Q: What does r2SCAN give for TlBiP2S6 in P21?
A: The highest linear electro-optical (Pockels) coefficient is 23.1 pm/V, the maximum electro-optic figure of merit n³r is 394 pm/V and the maximum electro-optic figure of merit n³r/ε (ε along the field) is 20.0 pm/V.

Task: estimate the HSE06 with spin–orbit coupling result for electrons in the conduction band of CaZn(AsO4)F in C2/c.
Answer: maximum PF/τ at 300 K 2.7 ×10¹⁰ W/(m K² s), maximum PF/τ at 600 K 7.4 ×10¹⁰ W/(m K² s) and maximum PF/τ at 900 K 13 ×10¹⁰ W/(m K² s)

Task: estimate the r2SCAN result for Zn2AlO2N in Cmc2_1 (absolute temperature 600 K).
Answer: κL ∥ a (within one 100 nm grain) 5.3 W/m·K, intragrain lattice thermal conductivity along b for a grain size of 100 nm 6.1 W/m·K and phonon thermal conductivity in the c direction inside one 100 nm grain 6.3 W/m·K

Task: estimate the r2SCAN result for potassium amidozincate in P-1.
Answer: static εr 5.6

Q: What does r2SCAN give for Cs3Mo2O7Br in P6_3/mmc?
A: The average second-order on-site IFC of Cs atoms is 33 N/m, the average second-order on-site IFC of Mo atoms is 960 N/m, the average second-order on-site IFC of O atoms is 258 N/m and the average second-order on-site IFC of Br atoms is 26 N/m.

Task: estimate the r2SCAN result for Ba3ZnRu2O9 in P-3m1 (absolute temperature 600 K).
Answer: wavenumber below which vibrational modes carry 50% of the heat current 69 cm⁻¹ and wavenumber below which vibrational modes carry 90% of the heat current 249 cm⁻¹

Q: What does r2SCAN give for Cu3AsSe2S2 in C2 (absolute temperature 300 K)?
A: The phonon frequency at 50% of cumulative κ_lat (grain size 100 nm) is 45 cm⁻¹ and the phonon frequency at 90% of cumulative κ_lat (grain size 100 nm) is 92 cm⁻¹.

Task: estimate the r2SCAN result for CdZnSeS in P3m1 (absolute temperature 300 K).
Answer: κL ∥ a (within one 100 nm grain) 5.6 W/m·K, intragrain lattice thermal conductivity along b for a grain size of 100 nm 5.6 W/m·K and phonon thermal conductivity in the c direction inside one 100 nm grain 3.8 W/m·K

Task: estimate the r2SCAN result for pyrochlore Y2Pt2O7 (absolute temperature 600 K).
Answer: median mean free path of heat carriers 80 nm, median heat-carrier speed 3.3 km s⁻¹ and median relaxation time of heat-carrying phonons 25 ps

Task: estimate the r2SCAN result for Ag3Cu3P2S8 in P1 (absolute temperature 300 K).
Answer: κL ∥ a (within one 100 nm grain) 0.49 W/m·K, intragrain lattice thermal conductivity along b for a grain size of 100 nm 0.44 W/m·K and phonon thermal conductivity in the c direction inside one 100 nm grain 0.51 W/m·K

Q: What does r²SCAN with spin–orbit coupling give for holes in Ba3Sc2O5S in P4/mmm?
A: The S at carrier concentration 1e+18 cm⁻³ and T = 900 K is 742 uV/K, the S at carrier concentration 1e+19 cm⁻³ and T = 900 K is 543 uV/K, the S at carrier concentration 1e+20 cm⁻³ and T = 900 K is 347 uV/K and the S at carrier concentration 1e+21 cm⁻³ and T = 900 K is 161 uV/K.

Task: estimate the HSE06 with spin–orbit coupling result for electrons in the conduction band of NbRuP in Pnma.
Answer: S at carrier concentration 1e+18 cm⁻³ and T = 600 K -6 uV/K, S at carrier concentration 1e+19 cm⁻³ and T = 600 K -6 uV/K, S at carrier concentration 1e+20 cm⁻³ and T = 600 K -6 uV/K and S at carrier concentration 1e+21 cm⁻³ and T = 600 K -8 uV/K

Q: What does r²SCAN with spin–orbit coupling give for electrons in the conduction band of Sr2CaPN in P4/mmm (remark: The undoped crystal's own electrons and holes change the coefficient by 10 μV/K or more up to 10¹⁸ per cm³ at 900 K, and the second set's often at heavier doping and lower temperature too. Those values hang on the gap, and on giving electrons and holes the same relaxation time. r2SCAN usually makes a gap too narrow. HSE06 gives these bands a gap of 1.06 eV)?
A: The S at carrier concentration 1e+18 cm⁻³ and T = 900 K is -310 uV/K, the S at carrier concentration 1e+19 cm⁻³ and T = 900 K is -310 uV/K and the S at carrier concentration 1e+20 cm⁻³ and T = 900 K is -162 uV/K.

Task: estimate the r2SCAN result for PbAlO(BO3) in Pnma (at 600 K).
Answer: lattice heat conductivity 2.7 W/m·K, κL (isotopically pure) 2.8 W/m·K, lattice contribution to the thermal conductivity with 100 nm grains 2.3 W/m·K, phonon thermal diffusivity 0.89 mm²/s, volumetric heat capacity at constant volume 3.08 MJ/(m³ K) and heat-capacity-weighted anharmonic linewidth-to-frequency ratio in percent 3.6

Q: What does r²SCAN+rVV10 and r²SCAN give for SeF in P1 (remark: signs depend on the cell's orientation)?
A: The e21 is 0.04 C m⁻², the e22 is -0.03 C m⁻², the e23 is -0.01 C m⁻², the e24 is -0.03 C m⁻², the e25 is -0.01 C m⁻² and the e26 is -0.02 C m⁻².

Q: What does r2SCAN give for Zr2InC MAX phase (remark: without LO-TO splitting)?
A: The maximum zone-center phonon frequency (no LO-TO splitting) is 565 cm⁻¹.